First-principles data

| formula | symmetry | functional | result | lab value |
|---|---|---|---|---|
| Hf₃TiO₂(AsO₄)₄ | No. 8 | r²SCAN | ρ_calc 5.52 g/cm3; decomposition energy ΔEd (compound minus competing phases) -1 meV/atom; cohesive energy Ec 5.73 eV per atom | - |
| CsZr3N4 | R-3m | r²SCAN | ρ_calc 6.52 g/cm3; decomposition energy ΔEd (compound minus competing phases) 50 meV/atom; cohesive energy Ec 6.14 eV per atom; electronic density of states at the Fermi level N(EF) 0.20 per eV per atom | - |
| Zr9SnTe17 | P3m1 | r²SCAN | ρ_calc 6.06 g/cm3; decomposition energy ΔEd (compound minus competing phases) 66 meV/atom; cohesive energy Ec 4.41 eV per atom; electronic density of states at the Fermi level N(EF) 0.35 per eV per atom | - |
| Tl₄MgTe₃ | No. 140 | r2SCAN+rVV10 | ρ_calc 8.37 g/cm3; cohesive energy Ec 2.79 eV per atom; electronic density of states at the Fermi level N(EF) 0.007 per eV per atom | - |
| SrTa2Sb2O9 | R32 | r²SCAN | ρ_calc 5.99 g/cm3; decomposition energy ΔEd (compound minus competing phases) 89 meV/atom; cohesive energy Ec 5.99 eV per atom | - |
| BaIrSn₃ | No. 107 | r²SCAN | ρ_calc 8.54 g/cm3; cohesive energy Ec 4.37 eV per atom; electronic density of states at the Fermi level N(EF) 0.348 per eV per atom | - |
| Zr₂Cu₂GeSi | No. 63 | r²SCAN | ρ_calc 7.11 g/cm3; decomposition energy ΔEd (compound minus competing phases) 5 meV/atom; cohesive energy Ec 5.29 eV per atom; electronic density of states at the Fermi level N(EF) 0.29 per eV per atom | - |
| GeP2S6 | R3 | r2SCAN+rVV10 | ρ_calc 2.84 g/cm3; decomposition energy ΔEd (compound minus competing phases) 14 meV/atom; cohesive energy Ec 3.55 eV per atom | - |
| W₁₀Se₁₉ | No. 44 | r2SCAN+rVV10 | ρ_calc 8.97 g/cm3; decomposition energy ΔEd (compound minus competing phases) 68 meV/atom; cohesive energy Ec 5.20 eV per atom | - |
| Ag12RhWO8(PO4)2 | F23 | r²SCAN | ρ_calc 6.86 g/cm3; decomposition energy ΔEd (compound minus competing phases) 119 meV/atom; cohesive energy Ec 4.05 eV per atom | - |
| Nb₄RuRh₃Ge₄ | No. 215 | r²SCAN | ρ_calc 8.46 g/cm3; decomposition energy ΔEd (compound minus competing phases) 51 meV/atom; cohesive energy Ec 5.88 eV per atom; electronic density of states at the Fermi level N(EF) 0.56 per eV per atom | - |
| Nb₂MoCN₂ | No. 25 | r²SCAN | ρ_calc 8.33 g/cm3; decomposition energy ΔEd (compound minus competing phases) 24 meV/atom; cohesive energy Ec 6.87 eV per atom; electronic density of states at the Fermi level N(EF) 0.12 per eV per atom | - |
| BiHf4Zr3O16 | P1 | r²SCAN | ρ_calc 8.70 g/cm3; decomposition energy ΔEd (compound minus competing phases) 48 meV/atom; cohesive energy Ec 7.15 eV per atom | - |
| Li₂SrBr₄ | No. 36 | r²SCAN | ρ_calc 3.88 g/cm3; decomposition energy ΔEd (compound minus competing phases) 19 meV/atom; cohesive energy Ec 3.48 eV per atom | - |
| Al₄CO₄ (aluminium tetraoxycarbide) | No. 82 | r²SCAN | ρ_calc 2.91 g/cm3; decomposition energy ΔEd (compound minus competing phases) 73 meV/atom; cohesive energy Ec 6.14 eV per atom | - |
| La₁₀Os₇Ir₃Si₁₀ | No. 4 | r²SCAN | ρ_calc 9.16 g/cm3; decomposition energy ΔEd (compound minus competing phases) 77 meV/atom; cohesive energy Ec 6.22 eV per atom; electronic density of states at the Fermi level N(EF) 0.57 per eV per atom | - |
| Cu₃HfTa₃O₁₁ | No. 15 | r2SCAN+U | ρ_calc 8.42 g/cm3 | - |
| CaIn₂O₄ (calcium indium oxide) | No. 227 | r²SCAN | ρ_calc 5.55 g/cm3; decomposition energy ΔEd (compound minus competing phases) 15 meV/atom; cohesive energy Ec 4.84 eV per atom | - |
| BaCa₂O₃ | No. 164 | r²SCAN | ρ_calc 4.58 g/cm3; decomposition energy ΔEd (compound minus competing phases) 88 meV/atom; cohesive energy Ec 5.43 eV per atom | - |
| NaTaW₃O₁₂ | No. 5 | HSE | ρ_calc 6.47 g/cm3; decomposition energy ΔEd (compound minus competing phases) 19 meV/atom | - |
| Ir₂BeSi | No. 225 | BEEF-vdW | ρ_calc 14.47 g/cm3; electronic density of states at the Fermi level N(EF) 0.30 per eV per atom | - |
| Mg12Hf11CrB47C | Cm | r²SCAN | ρ_calc 6.72 g/cm3; decomposition energy ΔEd (compound minus competing phases) 48 meV/atom; cohesive energy Ec 6.00 eV per atom; electronic density of states at the Fermi level N(EF) 0.14 per eV per atom | - |
| Mo3Pd3C | C2/m | revTPSS | ρ_calc 10.81 g/cm3; electronic density of states at the Fermi level N(EF) 0.65 per eV per atom | - |
| V₂O₅ (vanadia) | No. 129 | r²SCAN | ρ_calc 3.37 g/cm3; decomposition energy ΔEd (compound minus competing phases) 32 meV/atom; cohesive energy Ec 5.81 eV per atom | V2O5 (Pmmn): density 3.357 g/cm³, cohesive energy 5.68 eV per atom (atomization enthalpy at 298 K, from measured heats, thermochemical cycle) |
| Gd₂YO₃ClF₂ | No. 164 | r2SCAN+rVV10 | ρ_calc 6.22 g/cm3; decomposition energy ΔEd (compound minus competing phases) 52 meV/atom; cohesive energy Ec 6.64 eV per atom | - |
| Sc₆UN₈ | No. 225 | r²SCAN | ρ_calc 5.42 g/cm3; decomposition energy ΔEd (compound minus competing phases) 179 meV/atom; cohesive energy Ec 6.41 eV per atom | - |
| Mg8TiHg6Zn | Pmm2 | r²SCAN | ρ_calc 7.88 g/cm3; cohesive energy Ec 1.56 eV per atom; electronic density of states at the Fermi level N(EF) 0.34 per eV per atom | - |
| Li₃Ca₂PN₄ | No. 4 | r²SCAN | ρ_calc 2.75 g/cm3; decomposition energy ΔEd (compound minus competing phases) -31 meV/atom; cohesive energy Ec 4.20 eV per atom | - |
| Zr2TiGeO8 | I-4 | r²SCAN | ρ_calc 5.62 g/cm3; decomposition energy ΔEd (compound minus competing phases) -1 meV/atom; cohesive energy Ec 6.72 eV per atom | - |
| Cs₂RuRh₃Sb₄ | No. 21 | r2SCAN+rVV10 | ρ_calc 6.98 g/cm3; cohesive energy Ec 4.18 eV per atom; electronic density of states at the Fermi level N(EF) 0.228 per eV per atom | - |
| WAs₆O₁₂ | No. 148 | r²SCAN | ρ_calc 4.00 g/cm3; cohesive energy Ec 4.52 eV per atom | - |
| Ba7BiCu4Ir4O24 | P1 | HSE | ρ_calc 8.04 g/cm3; decomposition energy ΔEd (compound minus competing phases) 32 meV/atom | - |